Simulation summary

Compound; Symmetry; Theory; Result
CoRuIr3; No. 12; r2SCAN meta-GGA; "sizes of spin moments (with spin-orbit coupling, Co) 2.05 μB; net spin moment (with spin-orbit coupling) 2.36 μB per formula unit"
SrNpHfO6; No. 163; r²SCAN+U; "sizes of spin moments (with spin-orbit coupling, Np) 0.97 μB; net spin moment (with spin-orbit coupling) 0.94 μB per formula unit"
Ta5Mn; No. 65; r2SCAN meta-GGA; sizes of spin moments (with spin-orbit coupling, Mn) 2.88 μB
V2CSb; R-3m; r2SCAN meta-GGA; sizes of spin moments (with spin-orbit coupling, V) 0.68 μB
Sr2YbTaO6; No. 14; r2SCAN meta-GGA; sizes of spin moments (with spin-orbit coupling, Yb) 0.86 μB
Fr2RbPuCl6; No. 225; r²SCAN+rVV10; "sizes of spin moments (with spin-orbit coupling, Pu) 4.52 μB; net spin moment (with spin-orbit coupling) 4.86 μB per formula unit"
Cs2MgU2Te6; No. 12; r²SCAN+rVV10; "sizes of spin moments (with spin-orbit coupling, U) 2.06 μB; net spin moment (with spin-orbit coupling) 3.83 μB per formula unit"
LiCuPuSe3; Cmcm; r2SCAN meta-GGA; sizes of spin moments (with spin-orbit coupling, Pu) 4.10 μB
Ni13Pt2; No. 2; r2SCAN meta-GGA; "sizes of spin moments (with spin-orbit coupling, Pt) 0.35 μB; net spin moment (with spin-orbit coupling) 10.36 μB per formula unit"
NpSbS; No. 129; r2SCAN meta-GGA; sizes of spin moments (with spin-orbit coupling, Np) 3.53 μB
Pu2Ir3Zn; No. 166; r2SCAN meta-GGA; sizes of spin moments (with spin-orbit coupling, Pu) 4.36 μB
InTiI4; No. 12; r²SCAN+U+rVV10; sizes of spin moments (with spin-orbit coupling, Ti) 1.01 μB
Th6Mn23-type Yb6Fe23; No. 225; r2SCAN meta-GGA; "sizes of spin moments (with spin-orbit coupling, Yb) 0.20 μB; net spin moment (with spin-orbit coupling) 58.73 μB per formula unit"
VCr2Pt9; P4/mmm; r2SCAN meta-GGA; "sizes of spin moments (with spin-orbit coupling, V) 1.42 μB; sizes of spin moments (with spin-orbit coupling, Cr) 3.15 μB; sizes of spin moments (with spin-orbit coupling, Pt) 0.10 μB; net spin moment (with spin-orbit coupling) 7.09 μB per formula unit"
FeRh3Ir4; No. 12; r2SCAN meta-GGA; sizes of spin moments (with spin-orbit coupling, Fe) 3.27 μB
HfFe4As2; No. 136; r2SCAN meta-GGA; "sizes of spin moments (with spin-orbit coupling, Hf) 0.20 μB; sizes of spin moments (with spin-orbit coupling, Fe) 2.58 μB; net spin moment (with spin-orbit coupling) 9.61 μB per formula unit"
Rb3PuCl6; No. 14; r²SCAN+rVV10; "sizes of spin moments (with spin-orbit coupling, Pu) 4.53 μB; net spin moment (with spin-orbit coupling) 4.85 μB per formula unit"
Tl2BaMoCl8; No. 10; r²SCAN+U+rVV10; sizes of spin moments (with spin-orbit coupling, Mo) 1.54 μB
Rb3Pb2NpS6; No. 12; r²SCAN+rVV10; sizes of spin moments (with spin-orbit coupling, Np) 2.22 μB
Ac3CuAl2O9; No. 164; r2SCAN meta-GGA; sizes of spin moments (with spin-orbit coupling, Cu) 1.01 μB
Ba2OsO5(OH); No. 8; r2SCAN meta-GGA; sizes of spin moments (with spin-orbit coupling, Os) 0.33 μB
VPt2Ag; No. 123; r2SCAN meta-GGA; sizes of spin moments (with spin-orbit coupling, V) 1.25 μB
AgPtF6; C2/m; r2SCAN meta-GGA; sizes of spin moments (with spin-orbit coupling, Ag) 0.45 μB
Zr2MnIr4Si3; No. 115; r2SCAN meta-GGA; sizes of spin moments (with spin-orbit coupling, Mn) 3.04 μB
CaLa2BiO6; No. 146; r2SCAN meta-GGA; sizes of spin moments (with spin-orbit coupling, O) 0.12 μB
Nb2VTe2Se4; No. 156; r²SCAN+rVV10; "sizes of spin moments (with spin-orbit coupling, Nb) 0.55 μB; sizes of spin moments (with spin-orbit coupling, V) 1.18 μB; net spin moment (with spin-orbit coupling) 0.73 μB per formula unit"
Y6Fe2Sb; No. 71; r2SCAN meta-GGA; "sizes of spin moments (with spin-orbit coupling, Y) 0.19 μB; net spin moment (with spin-orbit coupling) 1.80 μB per formula unit"
Rb2InPuCl6; No. 14; r²SCAN+U; "sizes of spin moments (with spin-orbit coupling, Pu) 4.55 μB; net spin moment (with spin-orbit coupling) 4.85 μB per formula unit"
NiMn2SnO6; No. 1; r²SCAN+U; "sizes of spin moments (with spin-orbit coupling, Ni) 1.69 μB; sizes of spin moments (with spin-orbit coupling, Mn) 3.39 μB; net spin moment (with spin-orbit coupling) 6.00 μB per formula unit"
SrEuNiWO6; No. 216; r²SCAN+U; "sizes of spin moments (with spin-orbit coupling, Eu) 6.74 μB; sizes of spin moments (with spin-orbit coupling, Ni) 1.70 μB"
Ni4PdPt3; No. 99; r2SCAN meta-GGA; "sizes of spin moments (with spin-orbit coupling, Pd) 0.26 μB; sizes of spin moments (with spin-orbit coupling, Pt) 0.35 μB; net spin moment (with spin-orbit coupling) 4.73 μB per formula unit"
Gd2OsIrP2O2; No. 115; r2SCAN meta-GGA; sizes of spin moments (with spin-orbit coupling, Gd) 6.82 μB